Task: estimate the r²SCAN result for Si on C's site next to interstitial F in 4H-SiC in P63mc (in its lowest form at each charge) (remark: not checked against measurements).
Answer: lowest principal value of the elastic dipole (positive if it expands the crystal) (charge -1, Fermi level at the valence band top) 30.8 eV, middle principal value of the elastic dipole (positive if it expands the crystal) (charge -1, Fermi level at the valence band top) 32.9 eV and highest principal value of the elastic dipole (positive if it expands the crystal) (charge -1, Fermi level at the valence band top) 39.0 eV

Q: What does r2SCAN+rVV10 give for a 3-atom Rh cluster on α-cristobalite SiO2(101) with 4.9 NH2 per nm² (remark: the surface is metastable, as it has a lower form; this method missed its lab check; reactions weren't searched for, so a lower one may exist)?
A: The energy of a form that breaks surface bonds, relative to the lowest intact form is -0.55 eV.

Task: estimate the r²SCAN result for ZnO in P6_3mc (B4 phase, fixed isotropic pressure 8 GPa, shear plane (0001), shear direction [1-100], all other stresses relaxed, hydrostatic state as the reference for stress and strain).
Answer: strain normal to the plane (at 21% shear strain) 0.6 %, strain normal to the plane (at 24.5% shear strain) 0.6 %, strain normal to the plane (at 28% shear strain) 0.6 %, strain normal to the plane (at 31.5% shear strain) 0.6 %, strain normal to the plane (at 33.2% shear strain) 0.7 % and strain normal to the plane (at 35% shear strain) 0.7 %

Task: estimate the r²SCAN result for a defect pair of a Ga self-interstitial and S at the O position in monoclinic Ga2O3 (net charge +3, Ga and O sites with Ga–O bond lengths of 1.84–1.87 Å (×4) and 1.84–1.94 Å (×3) respectively) (remark: such values missed their lab check, which had only other elements).
Answer: initial-state Ga 2p binding-energy shift from the perfect crystal (one atom 6.4 Å from the defect's centre) 1.04 eV

Q: What does HSE06 give for Rh on Ge's site in diamond-cubic Ge in Fd-3m (in its lowest form at each charge) (remark: the spin is unsure)?
A: The relaxation volume (charge -1, Fermi level at the valence band top) is -5.3 Å³, the relaxation volume (charge -1, Fermi level at the conduction band bottom) is -13.4 Å³, the slope of the formation energy with tensile biaxial strain in the (001) plane (charge -1, Fermi level at the valence band top, minimum over orientations) is -44 meV/%, the slope of the formation energy with tensile biaxial strain in the (001) plane (charge -1, Fermi level at the valence band top, maximum over orientations) is 68 meV/%, the slope of the formation energy with tensile strain under uniaxial stress along [110] (charge -1, Fermi level at the valence band top, minimum over orientations) is -107 meV/% and the slope of the formation energy with tensile strain under uniaxial stress along [110] (charge -1, Fermi level at the valence band top, maximum over orientations) is 64 meV/%.

Q: What does r2SCAN+rVV10 give for rock salt GaN with Li on 8.33% of the cation sites and Hf on 16.7% of the cation sites (stress-free, one quasi-random Ga36Hf8Li4N48 cell)?
A: The mean Bader charge of Ga is 1.72 e, the mean Bader charge of Li is 0.89 e, the mean Bader charge of Hf is 2.44 e and the mean Bader charge of N is -1.77 e.

Q: What does B3LYP-D4/C-PCM give for the first transition state in the aqueous cleavage of the Ge-Ge bond of Ge(OGeH3)3-GeH3 (a cluster model of germanium under its native oxide) by HF2⁻ (3 further explicit waters, etchant at 1 mol/L, associative path; at this point: Ge-F forms)?
A: The Ge-Ge distance (bond to the leaving group) is 2.422 Å, the magnitude of the imaginary frequency is 48 cm-1, the Ge-F distance (forming bond) is 2.686 Å and the angle between the forming bond and the bond to the leaving group is 70 degrees.

Task: estimate the r²SCAN result for R3m InGaZnO4 with 11.1% of the In atoms replaced by Te (1.4×10²¹ cm⁻³) (gallium and zinc occupying different crystal layers, neutral dopant superlattice, r2SCAN cell parameters of the undoped host, site symmetry m (C_s), SOC excluded) (remark: the same calculation in HSE06 missed its lab check; another form is close in energy, and other methods may prefer it).
Answer: Fermi level above the valence band edge 3.071 eV, rise of the absorption edge 1.335 eV, optical effective mass of the electrons 0.515 m_e and unscreened plasma energy 1.91 eV

Q: What does DD-RSH-CAM give for Ti at the Cd position in ordered Mg0.75Cd0.25Te in P-43m (atomically ordered alloy)?
A: The distance from the Ti atom to its nearest neighbour, Te (charge +1) is 2.74 Å, the displacement of the Ti atom from the lattice site (charge +1) is 0.01 Å, the distance from the Ti atom to its nearest neighbour, Te (charge 0) is 2.85 Å and the displacement of the Ti atom from the lattice site (charge 0) is 0.00 Å.

Q: What does PBEsol on HSE06 geometries give for a defect pair of Zn at the Al position and Ca at the Al position in w-AlN (charge -1, spin 1/2, about Cs symmetry, nucleus: Al with 4 N at 1.87 to 1.90 Å, 4.5 Å from the atom with the most spin, mean of 2 alike) (remark: rough, as it's sensitive to the k-mesh; the isotropic part lacks core polarization)?
A: The isotropic ²⁷Al hyperfine coupling a is 0.76 MHz and the axial ²⁷Al hyperfine coupling b (A∥ = a + 2b) is 1.29 MHz.

Task: estimate the transition-state theory with Eckart tunneling on PW6B95-D3(BJ)//ωB97X-D3(BJ) result for SiH2I2 + SiHCl → SiH2ISiHClI (insertion, gas phase) (remark: the same calculation in ωB97M-V missed its lab check on rates; overstated, as the saddle lies below the reactants; may be far slower at low pressure).
Answer: log10 of the rate constant in cm³ molecule⁻¹ s⁻¹ (100 °C, high-pressure limit) -10.9, log10 of the rate constant in cm³ molecule⁻¹ s⁻¹ (200 °C, high-pressure limit) -11.7, log10 of the rate constant in cm³ molecule⁻¹ s⁻¹ (300 °C, high-pressure limit) -12.1 and log10 of the rate constant in cm³ molecule⁻¹ s⁻¹ (400 °C, high-pressure limit) -12.4

Q: What does RPBE on rescaled rev-vdW-DF2 geometries give for subsurface interstitial C under the N-terminated ε-TaN(10-11) surface (1.2 C atoms/nm², most stable site 2.15 to 4.3 Å deep) (remark: the same calculation in rev-vdW-DF2 missed its lab check on pure metals; metastable, as a structure with a displaced host atom lies lower)?
A: The absorption energy (C taken from gaseous CH4 minus 2 H2, negative if exothermic) is 5.55 eV and the energy relative to C on the surface is 3.44 eV.

Task: estimate the rev-vdW-DF2 result for an ordered monolayer of the phosphonic acid C4H11O3P (R-PO(OH)2 → RPO3H* + H*, R = butyl, H* on a surface anion) on bare tetragonal SrTiO3(001), SrO-ended (packing density 2.2 molecules/nm², 2 per supercell) (remark: this kind of calculation missed its lab check; such changes were mostly too negative; protons moved, so the layer isn't quite the equation's product; includes a rearrangement of the surface).
Answer: change in work function on coating (the step in the vacuum level, with no band bending) 1.87 eV

Q: What does DD-PBE0 on HSE06 geometries give for a defect pair of Sc at the Zr position and F at the O position in monoclinic ZrO2 in P2_1/c (charge +1, spin 1/2, on the O site with 3 Zr at a mean 2.09 Å, about C1 symmetry, nucleus: Zr with 7 O at 2.04 to 2.26 Å, 2.26 Å from the atom with the most spin) (remark: the isotropic part lacks core polarization)?
A: The axial ⁹¹Zr hyperfine coupling b (A∥ = a + 2b) is 0.47 MHz.

Q: What does ωB97X-D3(BJ) give for gaseous W(CO)5(PMe3)⁺ (doublet, cation of: pentacarbonyl(trimethylphosphine)tungsten)?
A: The highest Hirshfeld spin population on one carbonyl ligand is 0.12 and the Hirshfeld spin population on the trimethylphosphine ligand is 0.05.

Task: estimate the HSE06 ΔSCF on r2SCAN+rVV10 geometries result for a C atom (in CH4AlO; bonded to 3 H and Al) of the adsorbed product of the step O-AlMe2* + H2O → O-AlMe(OH)* + CH4 (earlier: AlMe3 monomer binds at O-H and loses Me as CH4) on hydroxylated hexagonal La2O3(0001), with 10.0 OH per nm² (coverage 0.83 per nm²) (remark: not checked against measurements; one of several forms of this termination; the surface is metastable, as it has a lower form; the product may have lower forms; a little less sure, as it converged slowly).
Answer: core-level C 1s binding-energy shift (relative to C bonded to 3 H and Al in gaseous AlMe3) -1.64 eV

Task: estimate the transition-state theory with Eckart tunneling on ωB97M-V//ωB97X-D3(BJ) result for the gas-phase ligand exchange Ta((CH3)3CN)(N(CH3)2)3 + SiH2Cl2 → Ta((CH3)3CN)(N(CH3)2)2Cl + SiH2ClN(CH3)2 (remark: not checked against measurements; overstated, as the saddle lies below the reactants).
Answer: log10 of the reaction probability per collision (100 °C, high-pressure limit) -6.7, log10 of the reaction probability per collision (200 °C, high-pressure limit) -6.8, log10 of the reaction probability per collision (300 °C, high-pressure limit) -6.9 and log10 of the reaction probability per collision (400 °C, high-pressure limit) -6.9

Task: estimate the DD-r2SCAN result for a defect pair of a Cu interstitial defect and La at the Hf position in monoclinic HfO2 in P2_1/c (overall spin moment 0 μB when the defect charge is +2, 1 μB when it is +1, metastable arrangement when it is +1).
Answer: mass-weighted displacement ΔQ between the charge states (+2/+1) 2.05 amu^½ Å and largest displacement of an atom between the charge states (+2/+1) 0.11 Å

Task: estimate the r²SCAN result for interstitial O2 in an amorphous In–Ga–Zn oxide with atomic ratio In:Ga:Zn = 5:1:3 (at a site beside a void where it rests at charge 0 as a triplet O2 molecule, with O bonded to Zn at 2.18 Å, Zn at 2.28 Å, and O bonded to In at 2.60 Å) (remark: a learned potential made the glass; not checked against measurements, and a related check on crystals missed; one site in one model).
Answer: transition level below conduction band (-1/-2) 0.08 eV

Q: What does r2SCAN molecular dynamics give for one impact of a neutral 15 eV Ar atom on adsorbate-free MgO(100) (perpendicular impact 0.1 Å from the topmost atom (O), trajectory 0.09 Å from O at the top and 0.10 Å from Mg at −2.1 Å relative to the top, substrate T = 0 K) (remark: not checked against measurements; one trajectory, not a mean)?
A: The number of the slab's bonds left broken is 0.00.

Task: estimate the binary-encounter-Bethe (BEB) theory on G0W0 levels//ωB97X-D3(BJ) result for gaseous GeCl3 (name: trichlorogermyl radical) (remark: not checked against measurements).
Answer: total electron-impact ionization cross section at 70 eV 13.3 Å², total electron-impact ionization cross section at 100 eV 12.6 Å², total electron-impact ionization cross section at 200 eV 9.59 Å², total electron-impact ionization cross section at 500 eV 5.42 Å² and total electron-impact ionization cross section at 1000 eV 3.23 Å²

Task: estimate the RPBE//rev-vdW-DF2 result for the decomposition of SiHCl3* to SiCl3* + H* on the Ni/Si termination of NiSi(111) in the presence of preadsorbed nickel (7.8 atoms/nm²) (surface cell area 1.16 nm²) (remark: an adsorbed state may be short-lived; it may split as it lands; no saddle, as the path falls straight to the products).
Answer: energy of the proposed path's top above the adsorbed reactant 0.16 eV

Task: estimate the rev-vdW-DF2 result for an ordered monolayer of the alcohol C18H38O (R-OH → RO* + ½ H2, R = octadecyl) on (111) face of bare platinum (packing density 4.28 molecules/nm², 2 per supercell) (remark: this kind of calculation missed its lab check; such tilts were far too large).
Answer: mean tilt of the tails from the surface normal 41 degrees

Q: What does r2SCAN + transition-state theory with a kT/h prefactor give for a Si dangling bond with threefold C back-bonding near the nitrided SiO2/4H-SiC interfaces on the polar c-plane faces (0.7 Å into the 4H-SiC from interface 1, the Si face, (0001), of 4H-SiC against nitrided SiO2, total charge 0, reaction: Si-F + H2O → Si-OH + HF) (remark: one path at one site in one model; an end point may not be fully relaxed; not checked against measurements)?
A: The log10 of the zero-point-corrected reverse rate per second (at 125 °C) is -5.6 and the log10 of the zero-point-corrected reverse rate per second (at 400 °C) is 2.2.